At the DFT (PBEsol) level, Y3CH5 [P-62m] shows a volume per atom of 12.2 A^3/atom.
According to PBE+D3(BJ), NbWS3Te [Pmm2] (+2.4% uniaxial strain along [001]) has a volume per atom of 19.8 A^3/atom.